We ran r²SCAN on HfSiGe2O8 [No. 35] and found that its formation energy from the elements is -2.45 eV/atom.
When Be5CdTe6 [P31m] is calculated with r²SCAN, the formation energy from the elements is -0.45 eV/atom.
When Ga5AlN4As2 [P3m1] is calculated with PET-MAD-S 1.6 (machine-learned potential), the formation energy from the elements is -0.38 eV/atom.
When IrScLiP [No. 216] is calculated with MACE-MPA-0 (machine-learned potential), the formation energy from the elements is -0.67 eV/atom.
When SrYIr4 [F-43m] is calculated with rVV10, the formation energy from the elements is -0.57 eV/atom.
We ran r²SCAN on Cd6SSe2Te3 [P3m1] and found that its formation energy from the elements is -0.64 eV/atom.
When Pt2IrNb3 [No. 123] is calculated with SCAN (remark: doubtful: it includes the strain energy of another functional's geometry), the formation energy from the elements is -0.82 eV/atom.
We ran rev-vdW-DF2 on MoRe2S5Te [No. 8] and found that its formation energy from the elements is -0.55 eV/atom.
We ran PBEsol on Cd6SeTe5 [No. 115] and found that its formation energy from the elements is -0.40 eV/atom.
When FeSc5Se6 [No. 162] is calculated with r²SCAN (remark: not the ground state), the formation energy from the elements is -1.59 eV/atom.
When ZrTiY [No. 156] is calculated with r²SCAN, the formation energy from the elements is 0.27 eV/atom.
When Al3Au2Ba [No. 191] is calculated with SCAN (remark: doubtful: it includes the strain energy of another functional's geometry), the formation energy from the elements is -0.68 eV/atom.
We ran PBEsol on Zn3Sr2BaO6 [No. 5] and found that its formation energy from the elements is -2.12 eV/atom.
When CdHg4S3Se2 [No. 107] is calculated with PBEsol, the formation energy from the elements is -0.16 eV/atom.
When GaBaGe [No. 187] is calculated with PET-OMat-S (machine-learned potential), the formation energy from the elements is -0.53 eV/atom.
We ran r²SCAN on scandium sesquisulfide [No. 70] and found that its formation energy from the elements is -2.24 eV/atom. Measurements on Sc2S3 (Fddd) find a formation enthalpy of -1171.5 kJ/mol (298 K).
We ran LDA on Zr3S4Te2 [No. 156] and found that its formation energy from the elements is -1.41 eV/atom.
We ran r²SCAN+D3(BJ) on LiCaAs [P-6m2] and found that its formation energy from the elements is -1.09 eV/atom.
When Al6Ir2CoNb2Ti [No. 65] is calculated with LDA (remark: doubtful: it includes the strain energy of another functional's geometry), the formation energy from the elements is -0.62 eV/atom.
We ran PBEsol on InPdCuY [No. 216] and found that its formation energy from the elements is -0.57 eV/atom.
We ran BEEF-vdW on CdCu2SiSe4 [I-42m] and found that its formation energy from the elements is -0.38 eV/atom.
When Ca2Sr2Sb2S [No. 139] is calculated with r²SCAN, the formation energy from the elements is -1.58 eV/atom.
We ran PBEsol on Co2ZrBSi [No. 107] and found that its formation energy from the elements is -0.79 eV/atom.
When SnAl2Pt9 [No. 164] is calculated with PET-OMat-S (machine-learned potential), the formation energy from the elements is -0.58 eV/atom.
When CdNaKTe2 [No. 119] is calculated with PBEsol, the formation energy from the elements is -0.73 eV/atom.
When Al3Ti2Hf2 [No. 191] is calculated with PET-OMat-S (machine-learned potential), the formation energy from the elements is -0.39 eV/atom.
When ZnK2MgH6 [No. 225] is calculated with PBEsol+D3(BJ), the formation energy from the elements is -0.24 eV/atom.
We ran PBEsol on CuAl2Se4 [P-42m] and found that its formation energy from the elements is -0.59 eV/atom.
When InCsS2 [No. 166] is calculated with MACE-MPA-0 (machine-learned potential), the formation energy from the elements is -0.85 eV/atom.
When Mn2FeSi [P4/mmm] is calculated with RPA@PBEsol (remark: doubtful: it includes the strain energy of another functional's geometry), the formation energy from the elements is -0.17 eV/atom.
We ran WC on Mo3Nb2Si [No. 65] (remark: doubtful: it includes the strain energy of another functional's geometry) and found that its formation energy from the elements is -0.16 eV/atom.
We ran PBEsol on Zn4Ca2B4ON [No. 65] and found that its formation energy from the elements is -0.48 eV/atom.